Compound	Symmetry	System	Method	Remark	Result	observed
Pb₂AsVO₆	P4/mmm	-	GGA-PBEsol	-	magnetic moment 0.11 μB/atom	-
WMo₃Te₈	Pmm2	+0.8% biaxial strain in the (010) plane	rev-vdW-DF2	doubtful	effective mass of electrons 0.52 m_e	-
NaGdNi6O8	R3	-	PBE+U	-	maximum site-projected spin moment 6.830 μ_B	-
BiScO₃	P3m1	-	GGA-PBEsol	-	harmonic average of the effective mass of holes over crystal directions 0.426 m_e	-
body-centered tetragonal ZnO	-	-	GGA-PBEsol	-	a-axis lattice constant 5.528 Å; c lattice constant 3.249 Å; density ρ 5.445 g/cc; mean distance to the closest neighbouring atom 1.942 Å	ZnO (zincite, P63mc): density = 5.61 g/cm³
HfZr₂TiO₈	I-42m	-1% biaxial strain in the (110) plane	HSE	-	computed bandgap 5.12 eV	-
BaAuInAs₂	P3m1	+3% uniaxial strain along [0001]	GGA-PBEsol	-	volume 27.6 Å^3/atom	-
TiRuIrAl	P4mm	-	LDA	-	computed bandgap 0.00 eV	-